Calculated properties

We ran r²SCAN on an O atom (bonded to 1 In and 3 Zn; 3.66 Å from the defect) at interstitial H (charge +1; as a hydroxyl; nearest metals Zn at 2.4 Å, Zn at 2.4 Å, Zn at 2.5 Å, Zn at 2.7 Å and In at 2.7 Å) in a-In–Ga–Zn–O with cation ratio In:Ga:Zn = 1:1:4 (remark: not checked against measurements; a learned potential made the glass; without the cell's charged background, about 0.2 eV higher per unit of positive charge; with the core hole its sign may differ) and found that its initial-state chemical shift of the O 1s binding energy from its mean in the defect-free film is 0.28 eV and its initial-state O 1s core-level shift (CLS) from the same atom's binding energy in the pristine structure is 0.05 eV.
We ran r²SCAN on an O atom (bonded to 3 In; to 2 In and 1 Ga without the defect; 3.33 Å from the defect) at an O vacancy holding two H (charge 0; as two H on metals; the missing O was bonded to 2 In and 2 Ga; nearest metals In at 1.9 Å, Ga at 2.1 Å, In at 2.1 Å, Ga at 2.9 Å and Ga at 3.4 Å) in a-In-Ga-O (cation ratio In:Ga = 2:1) (remark: not checked against measurements; a learned potential made the glass; includes a lasting rearrangement of the glass; with the core hole its sign may differ) and found that its initial-state chemical shift of the O 1s binding energy from its mean in the defect-free film is -0.32 eV and its initial-state O 1s core-level shift (CLS) from the same atom's binding energy in the pristine structure is 0.22 eV.
When an O atom (bonded to 1 Ga and 3 Zn; 3.32 Å from the defect) at an O vacancy holding one H (charge -1; as H on metal; the missing O was bonded to 2 Ga and 1 Zn; nearest metals Zn at 1.7 Å, Ga at 1.9 Å, Zn at 2.5 Å, Zn at 3.0 Å and Ga at 3.1 Å) in amorphous Ga-Zn oxide (Ga:Zn = 1:1) is calculated with r²SCAN (remark: not checked against measurements; a learned potential made the glass; metals trap two of the electrons; includes a lasting rearrangement of the glass; without the cell's charged background, about 0.2 eV higher per unit of positive charge; with the core hole its sign may differ), the initial-state chemical shift of the O 1s binding energy from its mean in the defect-free film is 0.27 eV and the initial-state O 1s core-level shift (CLS) from the same atom's binding energy in the pristine structure is 0.19 eV.
We ran r²SCAN on an O atom (neighbours Ga at 1.91 Å (which has 4 O), Ga at 2.04 Å (5 O), In at 2.20 Å (6 O); 3.63 Å from the defect) at interstitial H (charge -1; as H on metal; nearest metals Ga at 1.7 Å, In at 2.1 Å, Ga at 2.5 Å, Ga at 3.1 Å and Ga at 3.4 Å) in a-In-Ga-O (cation ratio In:Ga = 1:2) (remark: not checked against measurements; a learned potential made the glass; usually not the lowest form at this charge; without the cell's charged background, about 0.2 eV higher per unit of positive charge; with the core hole its sign may differ) and found that its initial-state chemical shift of the O 1s binding energy from its mean in the defect-free film is -0.69 eV and its initial-state O 1s core-level shift (CLS) from the same atom's binding energy in the pristine structure is -0.58 eV.
We ran r²SCAN on an O atom (neighbours Ga at 1.88 Å (which has 4 O), Ga at 1.89 Å (5 O), Ga at 1.92 Å (4 O); 2.36 Å from the defect) at interstitial H (charge -1; as H on metal; nearest metals Ga at 1.7 Å, Ga at 2.0 Å, In at 3.1 Å, In at 3.1 Å and In at 3.3 Å) in a-In-Ga-O (cation ratio In:Ga = 1:1) (remark: not checked against measurements; a learned potential made the glass; usually not the lowest form at this charge; without the cell's charged background, about 0.2 eV higher per unit of positive charge; with the core hole its sign may differ) and found that its initial-state chemical shift of the O 1s binding energy from its mean in the defect-free film is 0.26 eV and its initial-state O 1s core-level shift (CLS) from the same atom's binding energy in the pristine structure is -0.65 eV.
When an O atom (of a hydroxyl; neighbours Zn at 1.98 Å (which has 3 O), In at 2.30 Å (6 O), Zn at 2.40 Å (5 O); H at 0.991 Å; 0.99 Å from the defect) at interstitial H (charge -1; as a hydroxyl; nearest metals Zn at 2.3 Å, In at 2.5 Å, Zn at 2.5 Å, Zn at 2.7 Å and In at 3.0 Å) in amorphous In-Zn oxide (In:Zn = 1:1) is calculated with r²SCAN (remark: not checked against measurements; a learned potential made the glass; it may ionize in a larger cell; metals trap two of the electrons, and in HSE06 such forms are almost never as stable as charge +1; includes a lasting rearrangement of the glass; without the cell's charged background, about 0.2 eV higher per unit of positive charge; with the core hole its sign may differ), the initial-state chemical shift of the O 1s binding energy from its mean in the defect-free film is 0.10 eV and the initial-state O 1s core-level shift (CLS) from the same atom's binding energy in the pristine structure is 0.57 eV.
We ran r²SCAN on an O atom (bonded to 2 In and 2 Zn; 2.93 Å from the defect) at an O vacancy holding one H (charge +1; as H on metal; the missing O was bonded to 1 In, 1 Ga and 1 Zn; nearest metals Zn at 1.9 Å, In at 2.2 Å, In at 3.0 Å, Zn at 3.1 Å and Zn at 3.1 Å) in a-In–Ga–Zn–O with cation ratio In:Ga:Zn = 2:1:3 (remark: not checked against measurements; a learned potential made the glass; includes a lasting rearrangement of the glass; without the cell's charged background, about 0.2 eV higher per unit of positive charge; with the core hole its sign may differ) and found that its initial-state chemical shift of the O 1s binding energy from its mean in the defect-free film is 0.41 eV and its initial-state O 1s core-level shift (CLS) from the same atom's binding energy in the pristine structure is 0.25 eV.
When an O atom (bonded to 2 Ga and 1 Zn; 2.77 Å from the defect) at interstitial H (charge -1; as a hydroxyl; nearest metals Zn at 2.2 Å, Zn at 2.5 Å, Ga at 2.5 Å, Ga at 2.7 Å and Ga at 2.7 Å) in a-Ga-Zn-O (cation ratio Ga:Zn = 2:1) is calculated with r²SCAN (remark: not checked against measurements; a learned potential made the glass; the structure isn't a minimum in HSE06; metals trap two of the electrons; includes a lasting rearrangement of the glass; without the cell's charged background, about 0.2 eV higher per unit of positive charge; with the core hole its sign may differ), the initial-state chemical shift of the O 1s binding energy from its mean in the defect-free film is 0.07 eV and the initial-state O 1s core-level shift (CLS) from the same atom's binding energy in the pristine structure is 0.11 eV.
We ran r²SCAN on an O atom (bonded to 2 In, 1 Ga and 1 Zn; 2.64 Å from the defect) at an O vacancy with one H 2.9 Å away (charge -1; as H on metal; the missing O was bonded to 2 In, 1 Ga and 1 Zn; the metals nearest to the vacant site are In at 1.4 Å, Ga at 1.7 Å, In at 2.5 Å, Zn at 2.5 Å and In at 3.6 Å) in amorphous In-Ga-Zn oxide (In:Ga:Zn = 3:1:1) (remark: not checked against measurements; a learned potential made the glass; metals trap two of the electrons, and in HSE06 such forms are almost never as stable as charge +1; without the cell's charged background, about 0.2 eV higher per unit of positive charge; with the core hole its sign may differ) and found that its initial-state chemical shift of the O 1s binding energy from its mean in the defect-free film is 0.18 eV and its initial-state O 1s core-level shift (CLS) from the same atom's binding energy in the pristine structure is 0.41 eV.
When an O atom (bonded to 1 In and 3 Zn; 3.18 Å from the defect) at interstitial H (charge +1; as a hydroxyl; nearest metals Zn at 2.3 Å, Zn at 2.4 Å, Zn at 2.5 Å, Ga at 2.6 Å and In at 2.9 Å) in amorphous InGaZnO4 (cooled at 3 K/ps) is calculated with r²SCAN (remark: not checked against measurements; a learned potential made the glass; includes a lasting rearrangement of the glass; without the cell's charged background, about 0.2 eV higher per unit of positive charge; with the core hole its sign may differ), the initial-state chemical shift of the O 1s binding energy from its mean in the defect-free film is -0.19 eV and the initial-state O 1s core-level shift (CLS) from the same atom's binding energy in the pristine structure is 0.10 eV.
When an O atom (bonded to 2 Ga and 1 Zn; 3.06 Å from the defect) at an O vacancy (charge 0; the missing O was bonded to 2 Ga and 1 Zn; nearest metals Zn at 1.6 Å, Ga at 1.7 Å, Ga at 2.3 Å, Ga at 2.8 Å and Zn at 3.7 Å) in a-In–Ga–Zn–O with cation ratio In:Ga:Zn = 1:2:1 is calculated with r²SCAN (remark: not checked against measurements; a learned potential made the glass; with the core hole its sign may differ), the initial-state chemical shift of the O 1s binding energy from its mean in the defect-free film is -0.23 eV and the initial-state O 1s core-level shift (CLS) from the same atom's binding energy in the pristine structure is -0.03 eV.
We ran r²SCAN on an O atom (bonded to 3 Ga; 2.83 Å from the defect) at an O vacancy with one H 2.9 Å away (charge -1; as H on metal; the missing O was bonded to 4 Ga; the metals nearest to the vacant site are Ga at 1.4 Å, Ga at 1.5 Å, Ga at 2.4 Å, Ga at 3.5 Å and Ga at 3.8 Å) in a-In-Ga-O (cation ratio In:Ga = 1:5) (remark: not checked against measurements; a learned potential made the glass; metals trap two of the electrons, and in HSE06 such forms are almost never as stable as charge +1; without the cell's charged background, about 0.2 eV higher per unit of positive charge; with the core hole its sign may differ) and found that its initial-state chemical shift of the O 1s binding energy from its mean in the defect-free film is 0.03 eV and its initial-state O 1s core-level shift (CLS) from the same atom's binding energy in the pristine structure is -0.13 eV.
We ran r²SCAN on an O atom (bonded to 3 In; 2.94 Å from the defect) at an O vacancy holding one H (charge +1; as H on metal; the missing O was bonded to 2 In, 1 Ga and 1 Zn; nearest metals Ga at 1.8 Å, Zn at 2.1 Å, In at 2.2 Å, In at 2.5 Å and In at 3.4 Å) in a-In–Ga–Zn–O with cation ratio In:Ga:Zn = 3:2:1 (remark: not checked against measurements; a learned potential made the glass; without the cell's charged background, about 0.2 eV higher per unit of positive charge; with the core hole its sign may differ) and found that its initial-state chemical shift of the O 1s binding energy from its mean in the defect-free film is -0.01 eV and its initial-state O 1s core-level shift (CLS) from the same atom's binding energy in the pristine structure is 0.11 eV.
When an O atom (bonded to 2 In and 2 Ga; to 1 In and 2 Ga without the defect; 3.60 Å from the defect) at interstitial H (charge +1; as a hydroxyl; nearest metals Ga at 2.5 Å, Ga at 2.6 Å, Ga at 2.6 Å, Zn at 2.7 Å and In at 2.8 Å) in a-In–Ga–Zn–O with cation ratio In:Ga:Zn = 2:3:1 is calculated with r²SCAN (remark: not checked against measurements; a learned potential made the glass; without the cell's charged background, about 0.2 eV higher per unit of positive charge; with the core hole its sign may differ), the initial-state chemical shift of the O 1s binding energy from its mean in the defect-free film is 0.34 eV and the initial-state O 1s core-level shift (CLS) from the same atom's binding energy in the pristine structure is 0.40 eV.
We ran r²SCAN on an O atom (bonded to 2 In and 1 Zn; to 2 In and 2 Zn without the defect; 3.97 Å from the defect) at interstitial H (charge -1; as a hydroxyl; nearest metals Zn at 2.3 Å, In at 2.5 Å, Ga at 2.8 Å, In at 3.0 Å and Zn at 3.2 Å) in amorphous In-Ga-Zn oxide (In:Ga:Zn = 5:1:6) (remark: not checked against measurements; a learned potential made the glass; it may ionize in a larger cell; metals trap two of the electrons, and in HSE06 such forms are almost never as stable as charge +1; includes a lasting rearrangement of the glass; without the cell's charged background, about 0.2 eV higher per unit of positive charge; with the core hole its sign may differ) and found that its initial-state chemical shift of the O 1s binding energy from its mean in the defect-free film is -0.41 eV and its initial-state O 1s core-level shift (CLS) from the same atom's binding energy in the pristine structure is -0.27 eV.
We ran r²SCAN on an O atom (bonded to 2 In and 1 Ga; 3.40 Å from the defect) at an O vacancy (charge +2; the missing O was bonded to 3 In; nearest metals In at 2.3 Å, In at 2.4 Å, In at 2.8 Å, In at 3.6 Å and In at 3.6 Å) in a-In–Ga–Zn–O with cation ratio In:Ga:Zn = 4:1:1 (remark: not checked against measurements; a learned potential made the glass; includes a lasting rearrangement of the glass; without the cell's charged background, about 0.2 eV higher per unit of positive charge; with the core hole its sign may differ) and found that its initial-state chemical shift of the O 1s binding energy from its mean in the defect-free film is -0.20 eV and its initial-state O 1s core-level shift (CLS) from the same atom's binding energy in the pristine structure is 0.23 eV.